Simulation summary

Within GGA-PBE, LuBO<sub>3</sub> (space group P2<sub>1</sub>2<sub>1</sub>2<sub>1</sub>) is found to have a net magnetization of 0.00 Bohr magnetons per atom. KV<sub>3</sub>O<sub>5</sub> (space group P1) was studied in r²SCAN+U, where its net magnetization equals 0.00 Bohr magnetons per atom. YbFe<sub>4</sub>Al<sub>8</sub> (space group I4/mmm) was studied in r²SCAN, where its net magnetization equals 0.58 Bohr magnetons per atom. Ca<sub>2</sub>CdSnS<sub>4</sub> (space group I4/mmm) was studied in vdW-DF-cx, where its net magnetization equals 0.00 Bohr magnetons per atom. Within r²SCAN, SbXeF<sub>9</sub> (space group P1) is found to have a net magnetization of 0.00 Bohr magnetons per atom. Within r²SCAN, NaVTeO<sub>6</sub> (space group R3) is found to have a net magnetization of 0.00 Bohr magnetons per atom. K<sub>2</sub>Mn<sub>5</sub>F<sub>12</sub> (space group R-3) was studied in r²SCAN+U, where its net magnetization equals 0.26 Bohr magnetons per atom. LiHSe (space group Ama2) was studied in GGA-PBE, where its net magnetization equals 0.00 Bohr magnetons per atom. Ba<sub>4</sub>Bi<sub>2</sub>O (space group I4/mmm) was studied in GGA-PBE, where its net magnetization equals 0.00 Bohr magnetons per atom. Within r²SCAN+rVV10, SnTe<sub>2</sub>S<sub>6</sub> (space group R-3) is found to have a net magnetization of 0.00 Bohr magnetons per atom. Within GGA-PBE, Mn2MoN3 (space group Cmcm) is found to have a net magnetization of 0.00 Bohr magnetons per atom. Within r²SCAN, rock-salt SrSe (space group Fm-3m) is found to have a net magnetization of 0.00 Bohr magnetons per atom.